Computed values

Ti3Fe5RuSi2Ge in Cm by HSE06 → mean bond length at the Si site for 14-fold coordination 2.635 angstrom, mean bond length at the Ge site for 14-fold coordination 2.648 angstrom